Sr2Au3 in Immm by DFT (r2SCAN) => plasma frequency 4.73 eV, v_F,rms 7.29 ×10⁵ m/s, λ × ρ_0 17.2 ×10⁻¹⁶ Ω m², smallest intraband plasma frequency 4.10 eV, maximum plasma energy ħω_p 5.53 eV, best-axis ρλ 12.7 ×10⁻¹⁶ Ω m²